First-principles data

Compound  System  Theory  Remark  Result
acid dissociation [PdCl<sub>3</sub>(H<sub>2</sub>O)]⁻ ⇌ [PdCl<sub>3</sub>(OH)]²⁻ + H⁺ in aqueous solution  -  LC-ωPBE-D3(BJ)/SMD//B3LYP-D4 with no outer waters and a literature proton hydration energy  the same calculation in ωB97M-V/SMD missed its lab check; the method's mean absolute error on like measurements is 4.1 log units  −log K<sub>a</sub> at 25 °C 12.8
e + CoH<sub>2</sub>F → H + CoHF+ + 2e (dissociative ionization, gas phase)  -  PBE0-D3(BJ)//ωB97X-D3(BJ)  not checked against measurements; a ground state's spin is unsure; a species has a lower, rearranged form  thermodynamic threshold energy at 0 K 10.88 eV
MFM capacitor at V = 0 (film: Pca21 Hf<sub>0.5</sub>Zr<sub>0.5</sub>O<sub>2</sub> (001), both electrodes: Mo (110))  8 cation planes thick, ordered alloy, bcc Mo strained to fit the film, abrupt single-domain model, polarization counted from cubic fluorite, with 1/6 O removed for each outermost cation at its top interface, polarized away from the top interface, at the interface that the polarization points away from  r2SCAN+rVV10  not checked against measurements  interlayer spacing between the last cation layer of the film and the first electrode layer 2.77 Å; intralayer buckling of the electrode's 1st layer 0.29 Å; net charge of the nearer electrode half by Bader partitioning, normalised to interface area 1.82 e/nm²; average net Bader charge of the outermost O in the film -1.25 e; height of the film's outermost O atom relative to its last cation plane 1.34 Å
Al on Au(110) in pseudomorphic registry  -  rev-vdW-DF2  the same calculation in r2SCAN+rVV10 missed its lab check on wetting; includes a change of the substrate itself; a form with a torn or sheared substrate is lower  formation energy per atom of monolayer 1 relative to the unstrained bulk metal (negative = wetting) -0.80 eV; layer 2 addition energy per atom, relative to the equilibrium bulk metal 0.13 eV; first-monolayer wetting energy per unit area relative to the bulk metal (negative = wetting) -1.06 J m-2; binding energy per atom of the first monolayer relative to free atoms (positive = bound) 4.15 eV; energy per film atom to move the first monolayer from on top of the substrate to just below its top layer -0.11 eV